DFT results

compound & system & method & remark & spectral weight kept by the unfolded band (at the Fermi surface) [%] & share of the band on Sb (at the Fermi surface) [%] & share of the band on the replaced atom before doping (at the Fermi surface) [%] \\
\hline
MoTe$_{2}$ (2H polytype, P63/mmc) containing 5.4×10²⁰ Sb atoms per cm³ on 2.08% of its Te lattice sites & bulk layered crystal, periodic array of neutral dopants, at the undoped r2SCAN+rVV10 lattice, no spin-orbit coupling & r2SCAN on r2SCAN+rVV10 geometries & not checked against measurements & 55 & 8.9 & 0.6 \\